Simulation summary

At the HSE06 on r2SCAN+rVV10 geometries level, an AbA BcB CaC AbA BcB CaC homostructure of 6 WSe2 layers (stacking listed bottom to top, anions in uppercase) (remark: not checked against measurements) shows a zone-center VBM energy with the top-side vacuum level set to zero of -5.312 eV, a contribution of layer 1 from the bottom to the valence band maximum of 0.00 %, a contribution of layer 2 from the bottom to the valence band maximum of 2 %, a contribution of layer 3 from the bottom to the valence band maximum of 11 %, a contribution of layer 4 from the bottom to the valence band maximum of 31 % and a contribution of layer 5 from the bottom to the valence band maximum of 42 %.
At the rev-vdW-DF2 with spin-orbit coupling level, an AbA BaB AbA-stacked MoSe2/WSe2/MoSe2 heterotrilayer (stacking written from the bottom layer up, anion sites capitalized, lattice mismatch fully accommodated by strain) (remark: not checked against measurements) shows a VB edge position at K relative to E_vac on the upper side of -5.145 eV, a contribution of layer 1 from the bottom to the valence band maximum of 2 %, a contribution of layer 2 from the bottom to the valence band maximum of 96 %, a contribution of layer 3 from the bottom to the valence band maximum of 2 %, an energy of the conduction band bottom at 0.53 of the Γ-to-K line with the top-side vacuum level set to zero of -4.218 eV and a wavefunction weight on layer 1 from the bottom at the conduction band edge E_c of 30 %.
At the r2SCAN+rVV10 level, two-layer HfSe2 with antiparallel alignment and atomic planes ordered AbC AcB from bottom to top (stacking listed bottom to top, anions in uppercase) (remark: not checked against measurements) shows a zone-center VBM energy with the top-side vacuum level set to zero of -5.837 eV, a contribution of layer 1 from the bottom to the valence band maximum of 78 %, a contribution of layer 2 from the bottom to the valence band maximum of 22 %, a CBM energy at the M point referenced to the top-surface vacuum level of -4.971 eV, a wavefunction weight on layer 1 from the bottom at the conduction band edge E_c of 2 % and a wavefunction weight on layer 2 from the bottom at the conduction band edge E_c of 98 %.
According to LDA, a stack of MoS2, MoS2 and WS2 (bottom to top) in AbA BcB CbC stacking (sites lettered from the bottom, anions in capitals, strained to a common lattice) (remark: not checked against measurements) has a vacuum-aligned VBM (upper-side vacuum) of -5.453 eV and a conduction band edge with respect to the vacuum level above the slab of -4.485 eV.
According to optB86b-vdW, monolayer PtSe2 on a polar monolayer of CuInP2Se6 (√3×√3 on 1×1 cells, rotated by 30°, the polar layer strained to fit, the polar layer's dipole towards PtSe2, which lies on its side with the Cu) (remark: not checked against measurements) has a vacuum-aligned VBM (upper-side vacuum) of -5.778 eV and a conduction band edge with respect to the vacuum level above the slab of -4.699 eV.
At the LDA level, 1L-In2S3 (α-In2Se3 type) (subjected to -2% biaxial strain, after structural optimization of a polar input geometry, tetracoordinate metal beneath hexacoordinate metal) (remark: not checked against measurements; another form is lower than the polar one) shows a vacuum-aligned VBM (upper-side vacuum) of -7.044 eV and a conduction band edge with respect to the vacuum level above the slab of -5.877 eV.
According to LDA, a 3-layer stack of WSi2N4 in AbBcBbA BcCaCcB CbBaBbC stacking (sites lettered from the bottom, anions in capitals) (remark: not checked against measurements) has a vacuum-aligned VBM (upper-side vacuum) of -5.193 eV and a conduction band edge with respect to the vacuum level above the slab of -3.279 eV.
According to r2SCAN+rVV10, a van der Waals stack of 4 MoS2 monolayers arranged as AbA/BcB/CbC/BaB (stacking listed bottom to top, anions in uppercase) (remark: not checked against measurements) has a zone-center VBM energy with the top-side vacuum level set to zero of -5.601 eV, a contribution of layer 1 from the bottom to the valence band maximum of 7 %, a contribution of layer 2 from the bottom to the valence band maximum of 34 %, a contribution of layer 3 from the bottom to the valence band maximum of 43 %, a contribution of layer 4 from the bottom to the valence band maximum of 15 % and a K-point conduction-band minimum (CBM) measured from the upper-surface vacuum level of -4.494 eV.
At the r2SCAN+rVV10 level, a 5-layer stack of BN in Ab Ba Ac Ba Ab stacking (stacking listed bottom to top, anions in uppercase) (remark: not checked against measurements) shows a VB maximum position w.r.t. the vacuum above the slab (at 0.95 of the Γ→K segment) of -6.093 eV, a contribution of layer 1 from the bottom to the valence band maximum of 32 %, a contribution of layer 2 from the bottom to the valence band maximum of 18 %, a contribution of layer 3 from the bottom to the valence band maximum of 0.00 %, a contribution of layer 4 from the bottom to the valence band maximum of 18 % and a contribution of layer 5 from the bottom to the valence band maximum of 32 %.
According to r2SCAN+rVV10, ML NbOBr2 (structure type: NbOI2) (biaxially strained by +2%, initialized in a polar state and then relaxed) (remark: not checked against measurements) has a valence band maximum relative to the vacuum above (at X) of -5.900 eV and an Y-point conduction-band minimum (CBM) measured from the upper-surface vacuum level of -4.706 eV.
According to rev-vdW-DF2, a 3-layer stack of InSe in AbbA BccB AbbA stacking (stacking listed bottom to top, anions in uppercase) (remark: not checked against measurements) has a vacuum-aligned VBM (upper-side vacuum) of -5.698 eV and a conduction band edge with respect to the vacuum level above the slab of -4.984 eV.
At the LDA level, a bilayer of GaSe-type In2SSe (S-In-In-Se from the bottom) on InSe in AbbA CaaC stacking (stacking written from the bottom layer up, anion sites capitalized, lattice mismatch fully accommodated by strain) (remark: not checked against measurements) shows a vacuum-aligned VBM (upper-side vacuum) of -5.806 eV and a conduction band edge with respect to the vacuum level above the slab of -4.677 eV.
At the rev-vdW-DF2 with spin-orbit coupling level, the SnS2/Ga2S3 heterobilayer with polar α-In2Se3-type Ga2S3 (1×1 overlayer on a 1×1 polar substrate strained to fit, tetrahedral side up, substrate P↑ (toward SnS2)) (remark: not checked against measurements) shows a valence band maximum at 0.33 of the way from Γ to M relative to the upper vacuum level of -5.787 eV, a contribution of layer 1 from the bottom to the valence band maximum of 100 %, a contribution of layer 2 from the bottom to the valence band maximum of 0.00 %, a CBM energy at the M point referenced to the top-surface vacuum level of -5.439 eV, a wavefunction weight on layer 1 from the bottom at the conduction band edge E_c of 4 % and a wavefunction weight on layer 2 from the bottom at the conduction band edge E_c of 96 %.
According to rev-vdW-DF2, a parallel bilayer of GaSe-type AlTe on InSe in AbbA CaaC stacking (stacking written from the bottom layer up, anion sites capitalized, lattice mismatch fully accommodated by strain) (remark: not checked against measurements) has a vacuum-aligned VBM (upper-side vacuum) of -5.389 eV and a conduction band edge with respect to the vacuum level above the slab of -4.420 eV.
At the HSE06 on r2SCAN+rVV10 geometries level, monolayer SnS in the SnS-type structure (biaxially strained by +1%, initialized in a polar state and then relaxed) (remark: not checked against measurements) shows a zone-center VBM energy with the top-side vacuum level set to zero of -5.174 eV and an energy of the conduction band bottom at 0.80 of the Γ-to-Y line with the top-side vacuum level set to zero of -2.893 eV.
At the rev-vdW-DF2 level, the ZrSe2/Ga2Se3 heterobilayer with polar α-In2Se3-type Ga2Se3 (1×1 overlayer on a 1×1 polar substrate strained to fit, tetrahedral side up, substrate P↑ (toward ZrSe2)) (remark: not checked against measurements; rough, as the gap is nearly or fully closed) shows a vacuum-aligned VBM (upper-side vacuum) of -5.372 eV and a conduction band edge with respect to the vacuum level above the slab of -5.373 eV.
According to optB86b-vdW, a 3-layer stack of MoSe2 in AbA BcB CaC stacking (sites lettered from the bottom, anions in capitals) (remark: not checked against measurements) has a vacuum-aligned VBM (upper-side vacuum) of -5.282 eV and a conduction band edge with respect to the vacuum level above the slab of -4.246 eV.
At the HSE06 on r2SCAN+rVV10 geometries level, monolayer SnSe2 on a polar monolayer of α-In2Se3-type In2S3 (1×1 on 1×1 cells, the polar layer strained to fit, the polar layer's dipole towards SnSe2, which lies on its fourfold side) (remark: not checked against measurements) shows a valence band maximum at 0.21 of the way from Γ to M relative to the upper vacuum level of -5.978 eV, a contribution of layer 1 from the bottom to the valence band maximum of 100 %, a contribution of layer 2 from the bottom to the valence band maximum of 0.00 %, a CBM energy at the M point referenced to the top-surface vacuum level of -5.055 eV, a wavefunction weight on layer 1 from the bottom at the conduction band edge E_c of 2 % and a wavefunction weight on layer 2 from the bottom at the conduction band edge E_c of 98 %.
According to rev-vdW-DF2 with spin-orbit coupling, monolayer α-In2Se3 (tetrahedral side down) atop monolayer α-In2Se3 (tetrahedral side up) in the AcBbA BcCaB arrangement (stacking listed bottom to top, anions in uppercase) (remark: not checked against measurements; a layer's own planes slip at some shifts, so it may keep its form only by symmetry) has a zone-center VBM energy with the top-side vacuum level set to zero of -6.423 eV, a contribution of layer 1 from the bottom to the valence band maximum of 1 %, a contribution of layer 2 from the bottom to the valence band maximum of 99 %, a CBM at Γ vs. vacuum (top surface) of -5.999 eV, a wavefunction weight on layer 1 from the bottom at the conduction band edge E_c of 48 % and a wavefunction weight on layer 2 from the bottom at the conduction band edge E_c of 52 %.
According to HSE06 on r2SCAN+rVV10 geometries, the PtS2/Ga2S3 heterobilayer with polar α-In2Se3-type Ga2S3 (1×1 overlayer on a 1×1 polar substrate strained to fit, tetrahedral side up, substrate P↑ (toward PtS2)) (remark: not checked against measurements) has a valence band maximum at 0.27 of the way from Γ to M relative to the upper vacuum level of -5.812 eV, a contribution of layer 1 from the bottom to the valence band maximum of 100 %, a contribution of layer 2 from the bottom to the valence band maximum of 0.00 %, a conduction-band minimum E_CBM at fractional position 0.46 along Γ→M, with the vacuum level above set to zero of -4.346 eV, a wavefunction weight on layer 1 from the bottom at the conduction band edge E_c of 2 % and a wavefunction weight on layer 2 from the bottom at the conduction band edge E_c of 98 %.
At the r2SCAN level, ML SnSe (structure type: SnS) (biaxially strained by +2%, initialized in a polar state and then relaxed) (remark: not checked against measurements) shows a vacuum-aligned VBM (upper-side vacuum) of -4.947 eV and a conduction band edge with respect to the vacuum level above the slab of -3.228 eV.
According to LDA, a bilayer of WSSe (Se-W-S from the bottom) on MoSSe (Se-Mo-S from the bottom) in AbA CaC stacking (sites lettered from the bottom, anions in capitals, strained to a common lattice) (remark: not checked against measurements) has a vacuum-aligned VBM (upper-side vacuum) of -5.872 eV and a conduction band edge with respect to the vacuum level above the slab of -4.994 eV.
At the HSE06 on r2SCAN+rVV10 geometries level, an antiparallel bilayer of SnS2 on ZrS2 in AbC BaC stacking (sites lettered from the bottom, anions in capitals, strained to a common lattice) (remark: not checked against measurements) shows a zone-center VBM energy with the top-side vacuum level set to zero of -7.120 eV, a contribution of layer 1 from the bottom to the valence band maximum of 99 %, a contribution of layer 2 from the bottom to the valence band maximum of 1 %, a CBM energy at the M point referenced to the top-surface vacuum level of -5.205 eV, a wavefunction weight on layer 1 from the bottom at the conduction band edge E_c of 80 % and a wavefunction weight on layer 2 from the bottom at the conduction band edge E_c of 20 %.
At the HSE06 on r2SCAN+rVV10 geometries level, ML GeSe (structure type: SnS) (relaxed from a polar initial structure) (remark: not checked against measurements) shows a valence band maximum relative to the vacuum above (at 0.78 of the way from Γ to X) of -5.098 eV and an energy of the conduction band bottom at 0.76 of the Γ-to-Y line with the top-side vacuum level set to zero of -3.220 eV.
At the LDA level, ML GeS (structure type: SnS) (+4% uniaxial zigzag strain, no in-plane Poisson relaxation, optimization started from the polar phase) (remark: not checked against measurements) shows a vacuum-aligned VBM (upper-side vacuum) of -5.061 eV and a conduction band edge with respect to the vacuum level above the slab of -3.666 eV.
According to rev-vdW-DF2, two-layer PtS2 with antiparallel alignment and atomic planes ordered AbC AcB from bottom to top (P = 8 GPa along the layer normal, ABC notation starting at the bottom, uppercase for anion sites) (remark: not checked against measurements) has a vacuum-aligned VBM (upper-side vacuum) of -5.641 eV and a conduction band edge with respect to the vacuum level above the slab of -4.857 eV.
According to r2SCAN+rVV10, two-layer SnSe2 with antiparallel alignment and atomic planes ordered AbC AcB from bottom to top (P = 4 GPa along the layer normal, ABC notation starting at the bottom, uppercase for anion sites) (remark: not checked against measurements) has a VB maximum position w.r.t. the vacuum above the slab (at 0.39 of the Γ→K segment) of -6.190 eV, a contribution of layer 1 from the bottom to the valence band maximum of 51 %, a contribution of layer 2 from the bottom to the valence band maximum of 49 %, a CBM energy at the M point referenced to the top-surface vacuum level of -5.290 eV, a wavefunction weight on layer 1 from the bottom at the conduction band edge E_c of 30 % and a wavefunction weight on layer 2 from the bottom at the conduction band edge E_c of 70 %.
At the LDA level, a parallel two-layer stack with GaS (AbbA) below and SnS2 (BcA) above (stacking written from the bottom layer up, anion sites capitalized, lattice mismatch fully accommodated by strain) (remark: not checked against measurements) shows a vacuum-aligned VBM (upper-side vacuum) of -6.292 eV and a conduction band edge with respect to the vacuum level above the slab of -5.339 eV.
At the PBEsol level, monolayer CuInP2S6 in the CuInP2S6-type structure (under -2% biaxial strain, relaxed from a polar initial structure, polarization up) (remark: not checked against measurements) shows a vacuum-aligned VBM (upper-side vacuum) of -5.661 eV and a conduction band edge with respect to the vacuum level above the slab of -3.851 eV.
According to r2SCAN+rVV10, two-layer HfS2 with antiparallel alignment and atomic planes ordered AbC AcB from bottom to top (-4% in-plane biaxial strain, sites labeled bottom to top, uppercase for anions and lowercase for cations) (remark: not checked against measurements) has a zone-center VBM energy with the top-side vacuum level set to zero of -6.279 eV, a contribution of layer 1 from the bottom to the valence band maximum of 83 %, a contribution of layer 2 from the bottom to the valence band maximum of 17 %, a CBM energy at the M point referenced to the top-surface vacuum level of -5.324 eV, a wavefunction weight on layer 1 from the bottom at the conduction band edge E_c of 1 % and a wavefunction weight on layer 2 from the bottom at the conduction band edge E_c of 99 %.
At the HSE06 on r2SCAN+rVV10 geometries level, a 5-layer stack of WS2 in AbA BcB AbA BaB CbC stacking (stacking listed bottom to top, anions in uppercase) (remark: not checked against measurements) shows a zone-center VBM energy with the top-side vacuum level set to zero of -5.465 eV, a contribution of layer 1 from the bottom to the valence band maximum of 8 %, a contribution of layer 2 from the bottom to the valence band maximum of 35 %, a contribution of layer 3 from the bottom to the valence band maximum of 36 %, a contribution of layer 4 from the bottom to the valence band maximum of 18 % and a contribution of layer 5 from the bottom to the valence band maximum of 3 %.
According to HSE06 on r2SCAN+rVV10 geometries, a bilayer of MoSSe (Se-Mo-S from the bottom) on MoSe2 in AbA CaC stacking (sites lettered from the bottom, anions in capitals, strained to a common lattice) (remark: not checked against measurements) has a zone-center VBM energy with the top-side vacuum level set to zero of -6.270 eV, a contribution of layer 1 from the bottom to the valence band maximum of 24 %, a contribution of layer 2 from the bottom to the valence band maximum of 76 %, a K-point conduction-band minimum (CBM) measured from the upper-surface vacuum level of -4.578 eV, a wavefunction weight on layer 1 from the bottom at the conduction band edge E_c of 0.00 % and a wavefunction weight on layer 2 from the bottom at the conduction band edge E_c of 100 %.